- Cu6Te3Se [R3]: PBEsol E_f -0.02 eV atom⁻¹